Formula & System & Method & Remark & Core-level Ti 2p3/2 binding-energy shift (relative to the substrate's own line) [eV] \\
\hline
clean TiN(100) slab & surface Ti atom (bonded to 5 N, and to C of the adsorbate; level with the adsorbate-free surface's top heavy atom; one of 2 alike) beside intact adsorbed hexafluorobutadiene, coverage 0.86 per nm² & RPBE ΔSCF on r²SCAN+rVV10 geometries & its lab check passed, but had no case like this; partly dissociated, with a bond stretched by over 18%; at best metastable, as a reacted form is lower & 0.13 \\